Simulation summary

rev-vdW-DF2 gives HBr on Si-terminated Mo$_3$Si(110) (remark: some starts fell apart, so it may be short-lived) a shortest bond from adsorbate Br to surface Mo of 2.84 Å and a Br-H bond length within the adsorbate of 1.46 Å.

rev-vdW-DF2 predicts that adsorbed HBr on Mo(110) with preadsorbed Br at 6.2 atoms/nm² (1.12 nm² cell) has a shortest bond from adsorbate Br to surface Mo of 2.77 Å and a Br-H bond length within the adsorbate of 1.49 Å.